Simulation summary

compound  space group  method  remark  net magnetization [μB/atom]
orthorhombic AsO4Sb  Pnma, no. 62  DFT-r2SCAN  -  0.00
orthorhombic CeRh  Cmcm, no. 63  DFT-r2SCAN  the magnetic order is undecided  0.00
rhombohedral C2MgTa  R-3m, no. 166  DFT-r2SCAN  -  0.00
(H3O)NO3  R3  optB86b-vdW  -  0.00